DFT results

r2SCAN meta-GGA predicts that BaPbF6 (R-3m) has a compression modulus of 54 GPa.

r2SCAN meta-GGA predicts that the Y-Pt compound YPt$_{5}$ (Cmmm) has a formation energy from the elements of -0.68 eV atom⁻¹.